Simulation summary

Mn2 O1 Te1 in P3m1 by PBEsol → mean density of states in a window of roughly ±0.2 eV centred on E<sub>F</sub> 0.609 states/eV per atom, mean Fermi velocity ⟨v<sub>F</sub>⟩ 2.623 10⁵ m/s, degree of spin polarisation around E<sub>F</sub> -34.24 %, highest spin magnetic moment among all atomic sites 4.108 Bohr magnetons
O6 Ru3 V1 in R3 by PBEsol (remark: doubtful) → mean density of states in a window of roughly ±0.2 eV centred on E<sub>F</sub> 0.642 states/eV per atom